DFT results

TaMnSi4 [No. 123] by r2SCAN => ΔHf -0.26 eV/atom
Pb2Sb3O9Br [No. 147] by HSE06+D3 => ΔHf -1.37 eV/atom
Sr2MnSn2O8 [No. 12] by r2SCAN+U => ΔHf -2.40 eV/atom
Lu8Hf3Se18 [No. 8] by r2SCAN+D4 => ΔHf -1.90 eV/atom
Cd3Sn [No. 59] by r2SCAN => ΔHf 0.10 eV/atom
Er2Mg11Si [No. 129] by r2SCAN => ΔHf -0.09 eV/atom
YB2C2 [No. 127] by r2SCAN => ΔHf -0.54 eV/atom
Ba6ZnSnO2 [No. 51] by r2SCAN => ΔHf -1.38 eV/atom
SrPt5Ge2 [No. 71] by r2SCAN => ΔHf -0.67 eV/atom
Ti2Nb4N3Cl5F [No. 2] by r2SCAN+D4 => ΔHf -1.70 eV/atom
MgNiIrIn [No. 216] by PBEsol => ΔHf -0.21 eV/atom
Ti8Sn15TeO48 [No. 35] by HSE06 => ΔHf -2.11 eV/atom